First-principles data

rSCAN run on TiTaMo₆ (space group No. 123), at 3 gigapascals finished: DOS near EF (about ±0.2 eV) = 0.542 states/eV per atom
DFT-HSE06 run on W₂SSe₃ (space group No. 156) finished: calculated band gap = 1.26 eV
DFT-r2SCAN run on RuCo₂NiSi₈ (space group No. 47), +0.75% biaxial strain parallel to (001) finished: cell parameter a = 3.781 Å, cell length b = 5.606 Å, lattice constant c = 7.506 Å, density = 5.242 g/cm3, average nearest-neighbour interatomic distance = 2.318 Å, shortest center-to-vertex distance in the Ru coordination polyhedron = 2.424 Å
PET-OMAD-S (machine-learned potential) run on tin ditelluride (SnTe₂), ultrathin sheet finished: lowest Γ-point phonon frequency excluding acoustic modes (imaginary reported as negative) = 73.77 cm⁻¹
rev-vdW-DF2 run on NbWTe₄ (space group No. 187), +2% biaxial strain parallel to (0001) finished: cell parameter a = 3.673 Å, lattice constant c = 13.72 Å, density = 8.157 g/cm3, average nearest-neighbour interatomic distance = 2.783 Å, shortest center-to-vertex distance in the W coordination polyhedron = 2.761 Å, longest center-to-vertex distance in the W coordination polyhedron = 2.761 Å
DFT-PBEsol run on hexagonal lanthanum chloride finished: static dielectric constant = 9.1 [lab value: static permittivity 9.66 (hexagonal, single crystal, along c, 293 K, IR reststrahlen reflection fit)]
revPBE run on FeCoSi4 (space group R-3m) finished: DOS near EF (about ±0.4 eV) = 0.575 states/eV per atom
MACE-MPA-0 (machine-learned potential) run on Pt₄SiGe₃ (space group No. 6) finished: V/N = 16.4 Å3/atom
rev-vdW-DF2 run on Pd3AlPb2Br2 (space group Imm2), at 1.5 GPa finished: V/N = 23.2 Å3/atom
GFN1-xTB (tight binding) run on SnGe₄Si (space group No. 44), +1% biaxial strain parallel to (001) finished: V/N = 25.4 Å3/atom
DFT-PBEsol run on antifluorite Li2Te (space group Fm-3m), -4.5% uniaxial strain along [001] (remark: without LO-TO splitting) finished: highest Γ-point phonon frequency = 339 cm⁻¹
GFN1-xTB (tight binding) run on Ga₂AlP₃ (space group No. 8) finished: energy relative to the ordered Imm2 structure = 2.696 meV per atom